A silicon divacancy (VSi–VSi) in 4H-SiC (at the h site of Si and the k site of Si, spin moment 6 μB in charge state -2 and 5 μB in charge state -3, metastable in charge states -2 and -3) was studied in DD-r2SCAN (remark: the same atoms are lower as another defect; the pair isn't bound at some charges; such barriers missed their lab check, and real ones can be far lower), where its Marcus capture barrier (electron capture at charge -2) equals 0.07 eV.
Within ωB97M-V//ωB97X-D3(BJ), the gas-phase dissociation Ru(allyl)(CO)⁺ → Ru(allyl)⁺ + CO (remark: not checked against measurements) is found to have a dissociation energy at 0 K of 1.50 eV.
an adlayer of OH on Cu(111) (0.9 nm² cell) was studied in rev-vdW-DF2, where its mean formation energy per adsorbate (1.1 per nm², against H2O(g) and H2(g)) equals -0.09 eV, its mean formation energy per adsorbate (4.4 per nm², against H2O(g) and H2(g)) equals -0.01 eV, its mean formation energy per adsorbate (6.7 per nm², against H2O(g) and H2(g)) equals 0.00 eV, its mean formation energy per adsorbate (8.9 per nm², against H2O(g) and H2(g)) equals 0.00 eV, its mean formation energy per adsorbate (13.3 per nm², against H2O(g) and H2(g)) equals 0.27 eV and its mean formation energy per adsorbate (14.4 per nm², against H2O(g) and H2(g)) equals 0.39 eV.
the 180° polarization domain wall on (10-10) in wurtzite-structure CdSe (zigzag inversion domain boundary of IDB* type, (0001) biaxial strain of +3%) was studied in LDA on r2SCAN+rVV10 geometries (remark: not checked against measurements), where its wall energy equals 84.1 mJ/m² and its barrier for the whole wall to move one step equals 148.6 mJ/m².
the gas-phase ion-pair formation e⁻ + TaCl(OEt) → Ta(OEt)⁺ + Cl⁻ + e⁻ was studied in r2SCAN-D4//ωB97X-D3(BJ) (remark: not checked against measurements; a ground state's spin is unsure), where its thermochemical threshold energy at 0 K equals 8.26 eV.
H in an interstitial position (H_i) in diamond-cubic Ge (at the measured lattice, charge +1, atom: Ge with 1 H at 1.65 Å and 3 Ge at 2.43 Å, 1.7 Å from the defect) was studied in r²SCAN, where its Bader charge of Ge (ground state) equals 0.20 e and its change in the Bader charge of Ge (from the perfect crystal) equals 0.20 e.
gaseous Ni(CO)3(PMe3) (name: tricarbonyl(trimethylphosphine)nickel) was studied in ωB97M-V//ωB97X-D3(BJ), where its Ni 3d share of the orbital emptied by vertical ionization equals 58 %, its C 2p share of the orbital emptied by vertical ionization equals 14 %, its P 3p share of the orbital emptied by vertical ionization equals 10 %, its O 2p share of the orbital emptied by vertical ionization equals 8 % and its root-mean-square radius of the orbital emptied by vertical ionization equals 1.6 Å.
Within PBEsol on r2SCAN+rVV10 geometries, a free-standing (001) slab of polar orthorhombic (Pca21) ZrO2 with 6 cation layers (polar axis c, in-plane lattice relaxed, with areas as cut, with 1 × (OH⁻ added on the positive face and H⁺ added on the negative face) per 27 Å² cell) (remark: not checked against measurements) is found to have a surface energy (mean of both faces, relative to the crystal and free H2O at 0 K) of 1.11 J/m2, an energy relative to the bulk monoclinic (P21/c) phase and free H2O at 0 K of 360.8 meV per cation and an energy of the crystal that it was cut from relative to the bulk monoclinic (P21/c) phase of 52.3 meV per cation.
Within scalar-relativistic CCSD(T), the isolated neutral N–Sb diatomic system (lowest electronic state found, classical scattering, repulsive part of the potential, vs. center-of-mass energy) (remark: not checked against measurements) is found to have a momentum-transfer cross section (at 100 eV) of 3.06 Å², a momentum-transfer cross section (at 300 eV) of 1.75 Å², a momentum-transfer cross section (at 1000 eV) of 0.847 Å² and a momentum-transfer cross section (at 3000 eV) of 0.375 Å².
The reaction MoCl5 → MoCl4* + Cl* at a full inhibitor layer of 2,2,6,6-tetramethyl-3,5-heptanedione (enol) (bound by Hthd → C11H19O2* + ½ H2; 1.3 per nm²), less one molecule per cell, on clean W(110) (cell footprint 1.48 nm², gas pressure set to 10 Pa) was studied in transition-state theory on r2SCAN+rVV10 (remark: not checked against measurements; an unconfirmed saddle; with estimated vibrations), where its log10 of the reaction probability per collision (400 °C) equals 0.0.
the reaction SiF* + H* → HF* + Si* on Si/Ti-terminated C54-TiSi2(131) (axes a < b < c) was studied in harmonic transition-state theory on RPBE//rev-vdW-DF2 (remark: only an estimate, as no saddle converged), where its log10 of the forward rate constant in s⁻¹ (200 °C, per site at unit coverages) equals 3.9, its log10 of the forward rate constant in s⁻¹ (300 °C, per site at unit coverages) equals 5.4, its log10 of the forward rate constant in s⁻¹ (400 °C, per site at unit coverages) equals 6.5 and its log10 of the backward rate constant in s⁻¹ (300 °C, per site at unit coverages) equals 9.6.
Within RPBE at r2SCAN's lattice, a vacancy of Hf next to interstitial H in monoclinic HfO2 [P21/c] (charge -1, at a 3-fold site of O, C1 symmetry) (remark: the structure may be metastable in r2SCAN; the structure changed as it relaxed) is found to have a bond length H-O (at the defect) of 0.978 Å, a distance H···O (to the nearest acceptor that the defect's H faces) of 2.155 Å and a bond length O-O (at the defect) of 1.479 Å.
the gas-phase dissociative ionization e⁻ + MoO(OEt) → MoO⁺ + OEt + 2 e⁻ was studied in PBE0-D3(BJ)//ωB97X-D3(BJ) (remark: not checked against measurements; a ground state's spin is unsure; a structure keeps a stray imaginary mode), where its thermochemical threshold energy at 0 K equals 11.95 eV.
Within LDA + Kubo-Greenwood on PBEsol geometries, randomly located rhenium vacancy defects (V_Re) in Al6Re [Cmcm, orthorhombic] (Re-site fraction 43%, overall site fraction 6.1/100, no phonons, direction-averaged) (remark: not checked against measurements; the perfect host distorts too) is found to have a residual resistivity of 82.4 μΩ cm and a residual resistivity per defect concentration of 13 μΩ cm per % of sites.
1T-TiTe2 was studied in PBEsol + Boltzmann transport with electron-phonon scattering (remark: the same calculation in r2SCAN missed its lab check; without dispersion, so weakly bound layers or chains may lie too far apart; the lattice has imaginary phonons at 295 K in one or more functionals), where its phonon-limited resistivity at 295 K (along a) equals 35.2 μΩ cm, its phonon-limited resistivity at 295 K (along c) equals 68.1 μΩ cm, its phonon-limited resistivity at 295 K (from the conductivity's mean over directions) equals 42.0 μΩ cm and its electron mean free path at 295 K, as ρλ over the phonon-limited resistivity equals 5.28 nm.
A surface Ru atom (bonded to 6 Al and 4 Ru, and to O of the adsorbate; level with the adsorbate-free surface's top heavy atom; one of 2 alike) beside reacted RuO4 (split into O2Ru (on Al and Ru) and 2 × O (on Al and Ru)) on bare RuAl(110) (coverage 1.00 per nm²) was studied in RPBE ΔSCF on r2SCAN+rVV10 geometries (remark: its lab check passed, but had no case like this; other products may be lower), where its core-level Ru 3d5/2 binding-energy shift (relative to the substrate's own line) equals 0.29 eV.
Within PBE0-D3(BJ), the gas-phase reaction IrCp(CO)(PEt3) → IrCp(CO) + PEt3 (remark: not checked against measurements; a ground state's spin is unsure) is found to have a bond dissociation enthalpy at 298 K of 316.9 kJ/mol and a reaction entropy at 298 K and 1 bar of 206 J/(mol K).
The removal of one surface atom as H2O(g) on HF-adsorbed α-cristobalite SiO2(101) (4.9 molecules/nm² on a surface already bearing 4.9 F/nm²) (1.63 nm² supercell) was studied in HSE06//r2SCAN+rVV10 (remark: not checked against measurements; a rebuilt layer, which a real surface needn't reach; an upper bound), where its removal energy (at the easiest site found, with any ligands taken from the surface) equals 0.12 eV.
C atoms randomly occupying interstitial sites in Mo [Im-3m, cubic] (N_defects/N_sites = 6.0/100) was studied in PBEsol, where its density equals 10.2 g/cm³ and its volume change from the perfect crystal with as many sites (uncertain by 0.5 points or more) equals 3.2 %.
A Ga atom (bonded to 5 O at 1.83 to 2.06 Å) in Ga2O3 in the amorphous phase (non-defective cell, melt-quench realization 3) was studied in r2SCAN with semicore states (remark: such values missed their lab check; a learned potential made the glass), where its quadrupole coupling C_Q of ⁷¹Ga equals -12.0 MHz.
P adatom on a freestanding 2H-WSe2 monolayer was studied in HSE06 (remark: the same atoms are lower as another defect; such sites, shapes and spins missed their lab check), where its height of the P atom above the sheet's outer atomic plane (charge 0) equals 2.14 Å, its Bader charge of the P atom (charge 0) equals 0.00 e, its net spin moment (charge -1) equals 0.0 μB, its distance from the P atom to its nearest neighbour, Se (charge -1) equals 2.11 Å, its height of the P atom above the sheet's outer atomic plane (charge -1) equals 2.10 Å and its Bader charge of the P atom (charge -1) equals -0.15 e.
Within PBEsol, (0001) cleavage through a layer of interstitial H in Co [P63/mmc, hexagonal] (Γ_H = 4.78 nm⁻² (1 per 4 primitive 2D cells), cell charge q = 0, cleaved between atomic planes spaced by 1.98 Å) is found to have a traction (at a rigid opening of 2.2 Å) of 4.86 GPa.
Within rev-vdW-DF2, CH2CHOH* on Ru(0001) is found to have a shortest bond from adsorbate C to surface Ru of 2.12 Å, a shortest bond from adsorbate H to surface Ru of 2.00 Å, a shortest bond from adsorbate O to surface Ru of 2.29 Å, a longest C-H bond length within the adsorbate of 1.15 Å, a C-C bond length within the adsorbate of 1.45 Å and a C-O bond length within the adsorbate of 1.44 Å.
Within transition-state theory on RPBE//r2SCAN+rVV10, the reaction AsH2C(CH3)3(g) → AsHC(CH3)3* + H* (dissociative adsorption) at the two atoms of one dimer (bare Si and bare Si) on otherwise Cl-covered Si(001)-2×1 (2.36 nm² cell) (remark: r2SCAN+rVV10 missed its lab check on barriers) is found to have a log10 of the rate constant of crossing the barrier in s⁻¹ (from the adsorbed state, 400 °C) of 9.1, a log10 of the rate constant of crossing the barrier in s⁻¹ (from the adsorbed state, 600 °C) of 10.0, a log10 of the rate constant of crossing the barrier in s⁻¹ (from the adsorbed state, 800 °C) of 10.6 and a log10 of the rate constant of crossing the barrier in s⁻¹ (from the adsorbed state, 1000 °C) of 11.0.